Simulation summary

formula, system, functional, remark, result
"amorphous multicomponent oxide with In, Ga and Zn cations in a mole ratio of 2:1:2", "Zn atom (bonded to 4 O; 2.38 Å from the defect) at two interstitial H from a split H2 (charge 0; as one H on metal and a hydroxyl; the metals nearest to either H are In at 1.9 Å, Zn at 2.4 Å, Zn at 2.4 Å, Zn at 2.5 Å and Zn at 2.5 Å)", LAK on r²SCAN geometries, such values missed their lab check; a learned potential made the glass, quadrupole coupling C_Q of ⁶⁷Zn 31.1 MHz
"gallium zinc oxide (amorphous, 1 Ga per 1 Zn)", "Zn atom (bonded to 3 O at 1.86 to 1.99 Å), defect-free, quenched sample 5", r2SCAN, such values missed their lab check; a learned potential made the glass, quadrupole coupling C_Q of ⁶⁷Zn 40.6 MHz; field-gradient asymmetry η 0.84
amorphous In-Ga-Zn oxide (In:Ga:Zn = 1:1:2), "Zn atom (bonded to 5 O; 3.05 Å from the defect) at interstitial H (charge -1; as a hydroxyl; nearest metals Zn at 2.4 Å, In at 2.6 Å, In at 2.7 Å, Ga at 2.9 Å and Zn at 2.9 Å)", LAK on r²SCAN geometries, "such values missed their lab check; a learned potential made the glass; it may ionize in a larger cell; metals trap two of the electrons, and in HSE06 such forms are almost never as stable as charge +1; includes a lasting rearrangement of the glass", quadrupole coupling C_Q of ⁶⁷Zn 15.3 MHz
"indium zinc oxide (amorphous, 1 In per 2 Zn)", "Zn atom (bonded to 4 O; 2.38 Å from the defect) at an O vacancy (charge 0; the missing O was bonded to 4 Zn; nearest metals Zn at 1.6 Å, Zn at 1.7 Å, Zn at 1.8 Å, Zn at 2.4 Å and Zn at 3.4 Å)", HSE06 on r²SCAN geometries, such values missed their lab check; a learned potential made the glass, quadrupole coupling C_Q of ⁶⁷Zn -19.6 MHz
amorphous In-Ga-Zn oxide (In:Ga:Zn = 1:1:4), "Zn atom (neighbours O at 1.84, 1.85 and 1.96 Å; nearest metal Zn at 2.77 Å; 3.69 Å from the defect) at an O vacancy (charge +2; the missing O was bonded to 1 Ga and 3 Zn; nearest metals Ga at 1.8 Å, Zn at 2.0 Å, Zn at 2.3 Å, Zn at 2.5 Å and Ga at 2.9 Å)", HSE06 on r²SCAN geometries, such values missed their lab check; a learned potential made the glass, quadrupole coupling C_Q of ⁶⁷Zn 55.8 MHz; field-gradient asymmetry η 0.55
amorphous Ga-Zn oxide (Ga:Zn = 2:1), "Zn atom (bonded to 3 O; to 4 O without the defect; 2.72 Å from the defect) at an O vacancy (charge +2; the missing O was bonded to 3 Ga and 1 Zn; nearest metals Ga at 2.4 Å, Ga at 2.4 Å, Ga at 2.5 Å, Zn at 2.7 Å and Zn at 3.0 Å)", r2SCAN, such values missed their lab check; a learned potential made the glass; includes a lasting rearrangement of the glass, quadrupole coupling C_Q of ⁶⁷Zn 59.7 MHz; field-gradient asymmetry η 0.08
"amorphous multicomponent oxide with In, Ga and Zn cations in a mole ratio of 1:2:1", "Zn atom (bonded to 5 O; 3.34 Å from the defect) at an O vacancy holding two H (charge 0; as two H on metals; the missing O was bonded to 2 Ga and 1 Zn; nearest metals Ga at 1.7 Å, Zn at 2.6 Å, Ga at 2.6 Å, Ga at 3.1 Å and Ga at 3.1 Å)", r2SCAN, such values missed their lab check; a learned potential made the glass; includes a lasting rearrangement of the glass, quadrupole coupling C_Q of ⁶⁷Zn 23.3 MHz; field-gradient asymmetry η 0.66
a-InGaZnO₄ (cooling rate 3 K/ps), "Zn atom (bonded to 5 O; 3.15 Å from the defect) at interstitial H (charge +1; as a hydroxyl; nearest metals Ga at 2.5 Å, In at 2.7 Å, Ga at 2.9 Å, In at 3.1 Å and Zn at 3.1 Å)", r2SCAN, such values missed their lab check; a learned potential made the glass, quadrupole coupling C_Q of ⁶⁷Zn -13.9 MHz; field-gradient asymmetry η 0.86
amorphous In-Zn oxide (In:Zn = 1:3), "Zn atom (bonded to 4 O; 2.81 Å from the defect) at an O vacancy (charge +2; the missing O was bonded to 1 In and 3 Zn; nearest metals Zn at 2.1 Å, Zn at 2.1 Å, In at 2.5 Å, Zn at 2.8 Å and In at 3.3 Å)", HSE06 on r²SCAN geometries, such values missed their lab check; a learned potential made the glass, quadrupole coupling C_Q of ⁶⁷Zn 33.5 MHz
"indium zinc oxide (amorphous, 1 In per 5 Zn)", "Zn atom (bonded to 4 O; 2.60 Å from the defect) at interstitial H (charge +1; as a hydroxyl; nearest metals Zn at 2.3 Å, Zn at 2.3 Å, Zn at 2.6 Å, Zn at 2.6 Å and Zn at 2.7 Å)", r2SCAN, such values missed their lab check; a learned potential made the glass, quadrupole coupling C_Q of ⁶⁷Zn 17.2 MHz; field-gradient asymmetry η 0.48
"gallium zinc oxide (amorphous, 1 Ga per 5 Zn)", "Zn atom (bonded to 3 O and 1 H; to 4 O without the defect; 1.68 Å from the defect) at an O vacancy holding one H (charge +1; as H on metal; the missing O was bonded to 1 Ga and 2 Zn; nearest metals Zn at 1.7 Å, Zn at 1.9 Å, Ga at 2.4 Å, Zn at 2.8 Å and Zn at 2.8 Å)", LAK on r²SCAN geometries, such values missed their lab check; a learned potential made the glass, quadrupole coupling C_Q of ⁶⁷Zn 22.6 MHz
"indium zinc oxide (amorphous, 1 In per 1 Zn)", "Zn atom (bonded to 3 O and 1 H; to 4 O without the defect; 1.71 Å from the defect) at an O vacancy holding one H (charge +1; as H on metal; the missing O was bonded to 1 In and 2 Zn; nearest metals Zn at 1.8 Å, Zn at 1.9 Å, In at 2.4 Å, In at 3.4 Å and Zn at 3.5 Å)", HSE06 on r²SCAN geometries, such values missed their lab check; a learned potential made the glass, quadrupole coupling C_Q of ⁶⁷Zn -17.1 MHz
"amorphous multicomponent oxide with In, Ga and Zn cations in a mole ratio of 1:3:6", "Zn atom (with a share of the trapped electrons; neighbours O at 1.90, 2.05 and 2.19 Å; nearest metal Zn at 2.41 Å; 4.21 Å from the defect) at interstitial H (charge -1; as a hydroxyl; nearest metals Zn at 2.6 Å, Zn at 2.6 Å, Zn at 2.6 Å, Ga at 2.6 Å and Zn at 2.8 Å)", r2SCAN, "such values missed their lab check; a learned potential made the glass; it may ionize in a larger cell; metals trap two of the electrons, and in HSE06 such forms are almost never as stable as charge +1; includes a lasting rearrangement of the glass", quadrupole coupling C_Q of ⁶⁷Zn -25.0 MHz; field-gradient asymmetry η 0.72
"amorphous multicomponent oxide with In, Ga and Zn cations in a mole ratio of 3:1:2", "Zn atom (bonded to 6 O; 3.52 Å from the defect) at an O vacancy holding two H (charge 0; as two H on metals; the missing O was bonded to 1 In and 2 Zn; nearest metals Zn at 2.0 Å, In at 2.0 Å, Zn at 2.3 Å, In at 3.2 Å and Ga at 3.5 Å)", LAK on r²SCAN geometries, such values missed their lab check; a learned potential made the glass, quadrupole coupling C_Q of ⁶⁷Zn 12.2 MHz
"indium zinc oxide (amorphous, 2 In per 1 Zn)", "Zn atom (neighbours O at 1.91, 1.97, 2.04 and 2.06 Å; nearest metal Zn at 2.89 Å; 3.25 Å from the defect) at interstitial H (charge +1; as a hydroxyl; nearest metals Zn at 2.4 Å, In at 2.6 Å, In at 2.8 Å, In at 2.9 Å and In at 3.0 Å)", LAK on r²SCAN geometries, such values missed their lab check; a learned potential made the glass; the structure isn't a minimum in HSE06, quadrupole coupling C_Q of ⁶⁷Zn 28.8 MHz; field-gradient asymmetry η 0.77
"amorphous multicomponent oxide with In, Ga and Zn cations in a mole ratio of 5:1:3", "Zn atom (with a share of the trapped electrons; neighbours O at 2.01, 2.03 and 2.04 Å; nearest metal Zn at 2.66 Å; 1.55 Å from the defect) at an O vacancy (charge 0; the missing O was bonded to 2 In and 2 Zn; nearest metals Zn at 1.6 Å, Zn at 1.7 Å, In at 2.0 Å, In at 2.3 Å and Ga at 3.3 Å)", LAK on r²SCAN geometries, "such values missed their lab check; a learned potential made the glass; the structure isn't a minimum in HSE06; the sign means little, as η is near 1", quadrupole coupling C_Q of ⁶⁷Zn -11.4 MHz; field-gradient asymmetry η 0.86